Computed values

Sr₃La₈Al₁₆Th₅O₄₈ [I4̄2m] / DFT-r2SCAN / net spin moment: 0.00 μB per atom
Lu2TlB3 [P-3m1] / r2SCAN+rVV10 / net spin moment: 0.00 μB per atom
Cs5Ge3 [P-4b2] / DFT-r2SCAN (remark: the magnetic order is undecided) / net spin moment: 0.02 μB per atom
Zr₃CN₂ [P6₃/mmc] / DFT-r2SCAN / net spin moment: 0.00 μB per atom
scandium titanium carbide (Sc₄Ti₉C₁₁) [C2/m] / DFT-r2SCAN (remark: the magnetic order is undecided) / net spin moment: 0.07 μB per atom
intermetallic CdZn [P6̄m2] / DFT-r2SCAN / net spin moment: 0.00 μB per atom
palladium zinc boride (Pd₆Zn₂B) [I4/m] / DFT-r2SCAN / net spin moment: 0.00 μB per atom
Zn₁₂Sn₁₂BiAs₆P₁₇ [P1] / r2SCANh / net spin moment: 0.00 μB per atom
intermetallic Zr₄Co₇Ga [R3̄m] / DFT-r2SCAN (remark: the magnetic order is undecided) / net spin moment: 0.00 μB per atom
scandium zirconium boride (Sc₅Zr₂B₁₃) [Pm] / DFT-r2SCAN / net spin moment: 0.00 μB per atom
cesium hafnium nitride (CsHf₈N₁₁) [P3̄m1] / DFT-r2SCAN / net spin moment: 0.00 μB per atom
intermetallic Co₁₂PdCu₂ [C2/m] / DFT-r2SCAN (remark: the magnetic order is undecided) / net spin moment: 1.48 μB per atom
CuAlTeS [Pmc2₁] / DFT-r2SCAN / net spin moment: 0.00 μB per atom
Zr₃Ge₄SbTe [Amm2] / DFT-r2SCAN / net spin moment: 0.00 μB per atom
Ba₃Sr(O₂)₄ [R3̄] / r2SCAN+rVV10 / net spin moment: 0.00 μB per atom
WRe2Ni9 [P63/mmc] / DFT-r2SCAN (remark: the magnetic order is undecided) / net spin moment: 0.00 μB per atom
actinium tantalum oxide (AcTaO₄) [P2₁/c] / DFT-HSE06 / net spin moment: 0.00 μB per atom
Zr₁₀C₅As₆ [R3̄m] / DFT-r2SCAN / net spin moment: 0.00 μB per atom
AsSe₂ [P2₁/c] / r2SCAN+rVV10 / net spin moment: 0.00 μB per atom
K₂MgB₄N₄H₂₀ [I4₁/a] / DFT-r2SCAN / net spin moment: 0.00 μB per atom
calcium magnesium vanadium oxide (Ca₄Mg₅V₆O₂₄) [I4₁22] / DFT-HSE06 / net spin moment: 0.00 μB per atom
La3NTe [Cmcm] / r2SCAN+rVV10 / net spin moment: 0.00 μB per atom
CuGaW2O8 [P2/c] / DFT-HSE06 / net spin moment: 0.00 μB per atom
nickel zinc nitride (Ni₈Zn₂N₃) [Cmmm] / DFT-r2SCAN / net spin moment: 0.00 μB per atom